Simulation summary

Compound  Case  Functional  Remark  Result
α-quartz SiO2(10-10) with 7.6 vicinal silanols per nm²  etch step (*O)3SiF + HF(g) + HF(g) → (*O)2SiF2 + *OH + HF(g) (HF breaking the Si-O back bond, with a second HF as the proton's relay), 1.31 nm² cell  r2SCAN+rVV10  the reference surface relaxed to a lower form  top of the slab's occupied states relative to vacuum at the end of the step, with any evolved gas removed -8.49 eV; slab LUMO energy vs. vacuum after reaction, with any gas-phase product removed -2.11 eV; post-reaction outward dipole of the simulation cell minus that of the pre-reaction surface (any gas-phase product excluded) -0.14 e Å
NH2/NH-terminated β-Si3N4(0001) (6.0 NH2/nm², 6.0 NH/nm²)  etch step (*N)2(*NH)SiBr + HCl(g) → (*N)2SiBrCl···*NH2 (HCl adding across the Si-N back bond (to *NH)), 1.50 nm² surface cell  r2SCAN+rVV10  -  energy of the highest occupied state of the initial slab, referenced to vacuum -4.57 eV; lowest unoccupied level of the slab relative to the vacuum level before reaction -0.64 eV